| compound | space group | system | lab value | functional | result |
|---|---|---|---|---|---|
| V₂MoO₇ | Cm | - | - | r2SCAN+U+rVV10 | density 4.31 g/cm³; states at Fermi level 0.079 per eV per atom |
| Ti₂RuO₆ | P4₂/mnm | - | - | r2SCAN+U | density 5.12 g/cm³; energy above competing phases 54 meV/atom |
| SrSb2 | P21/m | - | - | r2SCAN+rVV10 | density 5.74 g/cm³; states at Fermi level 0.02 per eV per atom |
| CaPt2O5 | P-1 | no spin | - | r2SCAN | density 7.92 g/cm³; cohesive energy 4.81 eV/atom |
| SrCaMoO₅ | P2₁2₁2₁ | - | - | r2SCAN | density 4.45 g/cm³; energy above competing phases 17 meV/atom; cohesive energy 5.83 eV/atom |
| HfV2O5 | C2/c | - | - | r2SCAN+U | density 6.60 g/cm³; energy above competing phases 65 meV/atom |
| W | P6₃/mmc | - | W (Im-3m): density = 19.3 g/cm³ (bulk), cohesive energy = 203 kcal/mol (heat of sublimation) | r2SCAN | density 18.72 g/cm³; cohesive energy 7.39 eV/atom; states at Fermi level 0.867 per eV per atom |
| Pa₂CrSi₂ | Amm2 | - | - | r2SCAN | density 9.74 g/cm³; energy above competing phases -23 meV/atom; cohesive energy 5.55 eV/atom; states at Fermi level 0.98 per eV per atom |
| Ni₃Cu | I4/mmm | - | - | r2SCAN | density 9.29 g/cm³; energy above competing phases 41 meV/atom; cohesive energy 4.42 eV/atom; states at Fermi level 0.84 per eV per atom |
| CuGaO2 | P-6m2 | no spin | CuGaO2 (R-3m): density = 6.034 g/cm³ (X-ray) | r2SCAN+U | density 6.61 g/cm³; states at Fermi level 0.115 per eV per atom |
| BaMg₂In₂N₄ | C2/m | - | - | r2SCAN | density 5.63 g/cm³; energy above competing phases 86 meV/atom; cohesive energy 3.79 eV/atom |
| BiGaO2 | P1 | - | - | r2SCAN+rVV10 | density 8.02 g/cm³; energy above competing phases 73 meV/atom; cohesive energy 4.38 eV/atom; states at Fermi level 0.00 per eV per atom |
| AlHf₂O₃ | P1 | - | - | r2SCAN | density 9.19 g/cm³; energy above competing phases 114 meV/atom; cohesive energy 7.00 eV/atom; states at Fermi level 0.12 per eV per atom |
| Sm₂Nb₂O₇ | R3m | - | - | r2SCAN | density 7.06 g/cm³ |
| SnWSe₅ | P1 | - | - | r2SCAN+rVV10 | density 6.63 g/cm³; energy above competing phases 28 meV/atom |
| Ru₃B₄ | Immm | - | - | r2SCAN | density 8.93 g/cm³; energy above competing phases 253 meV/atom; cohesive energy 6.34 eV/atom; states at Fermi level 0.36 per eV per atom |
| rock-salt NiO | - | - | density = 6.81 g/cm³ | r2SCAN+U | density 6.74 g/cm³; energy above competing phases 30 meV/atom |
| Li₆TiSi | P4/nmm | - | - | r2SCAN | density 1.39 g/cm³; energy above competing phases 77 meV/atom; cohesive energy 2.50 eV/atom; states at Fermi level 0.34 per eV per atom |
| LuCuO₃ | P6₁22 | - | - | r2SCAN+U | density 8.02 g/cm³ |
| MnNi₄Be₂Ga | P4/mmm | - | - | r2SCAN | density 7.62 g/cm³; energy above competing phases 56 meV/atom; states at Fermi level 0.25 per eV per atom |
| ErZrSbO₅ | C2/c | - | - | r2SCAN+rVV10 | density 7.12 g/cm³; energy above competing phases 41 meV/atom |
| Cu2ZrO3 | P-1 | - | - | r2SCAN | density 5.54 g/cm³; energy above competing phases 61 meV/atom; cohesive energy 5.73 eV/atom |
| SrFe2O5 | Pmc21 | - | - | r2SCAN+U | density 4.05 g/cm³; states at Fermi level 0.193 per eV per atom |
| AuSbO | P2₁/m | - | - | r2SCAN+rVV10 | density 9.82 g/cm³; energy above competing phases 57 meV/atom; cohesive energy 3.91 eV/atom; states at Fermi level 0.17 per eV per atom |